Calculated properties

AuO (P42/mmc)
functional: PBEsol
C13: 135.2 GPa
C33: 225.1 GPa
C44: 4.46 GPa
Poisson's ratio from the Hill-averaged bulk and shear moduli: 0.460

MoRh (P4/mmm)
functional: PBEsol
bulk modulus: 298 GPa

wurtzite MgTe (P63mc), +3% biaxial strain in the (0001) plane
functional: B1WC
calculated E$_{gap}$: 3.0 eV
expt.: unstrained MgTe (β, wurtzite, P63mc): band gap 3.49 eV (direct)

3R-MoSSe, at 6 GPa
functional: DD-RSH-CAM
calculated lowest direct band-gap energy E$_{dir}$: 2.097 eV